Calculated properties

1. amorphous InGaZnO4, Ga atom (bonded to 4 O; 3.71 Å from the defect) at an O vacancy holding one H (charge +1; as H on metal; the missing O was bonded to 2 In and 1 Ga; nearest metals Ga at 1.8 Å, In at 2.2 Å, In at 3.0 Å, Ga at 3.7 Å and Ga at 3.7 Å): r2SCAN (remark: such values missed their lab check; a learned potential made the glass) quadrupole coupling C_Q of ⁷¹Ga -9.5 MHz, field-gradient asymmetry η 0.81
2. Ga₂O₃ with an amorphous structure, Ga atom (bonded to 5 O at 1.85 to 2.02 Å) (the highest in coupling of 3 such), defect-free quenched configuration #2: r²SCAN with semicore states (remark: such values missed their lab check; a learned potential made the glass) quadrupole coupling C_Q of ⁷¹Ga -10.0 MHz
3. amorphous In-Ga-O with In:Ga = 1:1, Ga atom (bonded to 4 O; 3.60 Å from the defect) at an O vacancy holding one H (charge -1; as H on metal; the missing O was bonded to 3 In and 1 Ga; nearest metals In at 2.0 Å, Ga at 2.1 Å, In at 2.2 Å, In at 2.4 Å and Ga at 3.2 Å): LAK on r²SCAN geometries (remark: such values missed their lab check; a learned potential made the glass; it may ionize in a larger cell; metals trap two of the electrons, and in HSE06 such forms are almost never as stable as charge +1) quadrupole coupling C_Q of ⁷¹Ga 18.6 MHz
4. amorphous In-Ga-Zn oxide (In:Ga:Zn = 1:3:2), Ga atom (bonded to 4 O; to 5 O without the defect; 2.03 Å from the defect) at an O vacancy (charge +2; the missing O was bonded to 1 In, 1 Ga and 1 Zn; nearest metals Zn at 1.7 Å, Ga at 2.0 Å, In at 2.3 Å, Ga at 2.6 Å and Ga at 2.8 Å): HSE06 on r²SCAN geometries (remark: such values missed their lab check; a learned potential made the glass) quadrupole coupling C_Q of ⁷¹Ga 21.8 MHz
5. amorphous In-Ga oxide (In:Ga = 1:2), Ga atom (bonded to 5 O; 3.61 Å from the defect) at an O vacancy holding two H (charge 0; as two H on metals; the missing O was bonded to 1 In and 2 Ga; nearest metals Ga at 1.9 Å, In at 2.4 Å, In at 3.1 Å, Ga at 3.3 Å and Ga at 3.4 Å): r2SCAN (remark: such values missed their lab check; a learned potential made the glass; includes a lasting rearrangement of the glass) quadrupole coupling C_Q of ⁷¹Ga -13.1 MHz, field-gradient asymmetry η 0.74
6. amorphous In-Ga-Zn oxide (In:Ga:Zn = 3:1:2), Ga atom (bonded to 4 O at 1.83 to 1.88 Å), defect-free, quenched sample 4: HSE06 on r²SCAN geometries (remark: such values missed their lab check; a learned potential made the glass) quadrupole coupling C_Q of ⁷¹Ga 15.8 MHz
7. amorphous 1:2:1 indium-gallium-zinc oxide, Ga atom (bonded to 4 O at 1.80 to 1.93 Å) (the lower in coupling of 2 such), defect-free quenched configuration #3: r2SCAN (remark: such values missed their lab check; a learned potential made the glass) quadrupole coupling C_Q of ⁷¹Ga -22.1 MHz, field-gradient asymmetry η 0.85
8. amorphous 1:4:1 indium-gallium-zinc oxide, Ga atom (bonded to 5 O; to 6 O without the defect; 2.36 Å from the defect) at interstitial H (charge -1; as a hydroxyl; nearest metals Ga at 2.4 Å, Ga at 2.5 Å, Ga at 2.9 Å, In at 3.1 Å and Ga at 3.3 Å): r2SCAN (remark: such values missed their lab check; a learned potential made the glass; metals trap two of the electrons, and in HSE06 such forms are almost never as stable as charge +1) quadrupole coupling C_Q of ⁷¹Ga 22.6 MHz, field-gradient asymmetry η 0.26